Computed values

- TaBeB [No. 12], (312̄) slab: r²SCAN surface energy per unit area 3.43 J m-2
- AlAsO₄ [No. 109]: r²SCAN lattice thermal conductivity along the a axis at 300 K from the Boltzmann transport equation with r2SCAN 26.29 W/mK, phonon thermal conductivity along b at 300 K from r²SCAN Boltzmann transport calculations 26.29 W/mK, κph ∥ c (300 K, BTE, r2SCAN) 31.06 W/mK, phonon mean-free-path at a normalised accumulated thermal conductivity of 0.5 at 300 K (Peierls–Boltzmann equation, r²SCAN) 77.5 nm, Tr(κL)/3 of the isotopically pure material at 300 K (BTE, r2SCAN functional) 27.91 W/mK, 4-phonon to total scattering rate ratio for heat-carrying modes (phonon BTE, r2SCAN, 300 K) 2.4 %
- LaSb [P-6m2]: r²SCAN crystal density 6.01 g/cm3, E_compound − E_competing phases 241 meV atom⁻¹, electronic density of states at the Fermi level N(EF) 0.04 per eV per atom
- TiTa2W3Ru3Sn [P4/nmm]: r²SCAN crystal density 14.50 g/cm3, E_compound − E_competing phases 4 meV atom⁻¹, atomisation energy per atom 7.05 eV per atom, electronic density of states at the Fermi level N(EF) 0.35 per eV per atom